When orthorhombic HfSn3O8 (C222, #21) (-2.25% biaxial strain parallel to (001)) is calculated with mBJ, the computed energy gap is 4.5 eV.
When rhombohedral Cd2AsBr (R3m, #160) is calculated with PBE+D3(BJ), the V/N is 31 Å3/atom.
When 2H-WSSe (P63mc) (+1% biaxial strain in the (0001) plane) is calculated with PBE+D3(BJ), the V/N is 19 Å3/atom.
As measured, unstrained PbSe (rocksalt, Fm-3m) has a smallest direct gap of 0.29 eV (300 K, direct). We ran GW (G0W0 from LDA) on rock-salt lead(II) selenide (+2% biaxial strain parallel to (001)) and found that its computed Eg (direct) is 0.577 eV.